| crystal | case | method | ¹⁴N Fermi contact hyperfine constant [MHz] | ¹⁴N anisotropic hyperfine constant b (A∥ = a + 2b) [MHz] | C_Q(¹⁴N) [MHz] | net unpaired spin inside the atomic Voronoi polyhedron [electrons] |
|---|---|---|---|---|---|---|
| wurtzite aluminum nitride | Os(Al), charge -1, spin 1, about C3v symmetry, nucleus: N with 3 Al at 1.82 to 1.85 Å and 1 Os at 2.12 Å, 2.12 Å from the atom with the most spin, mean of 3 alike | DD-PBE0 on HSE06 geometries | 2.11 | -1.42 | 1.28 | 0.116 |